1. ordered Na0.5Li0.5LuO2 (space group I-4m2, No. 119): AM05 me* 0.39 m0
2. yttrium niobate (YNbO4) (space group P-4m2, No. 115): DFT-PBE (remark: doubtful) me* 0.65 m0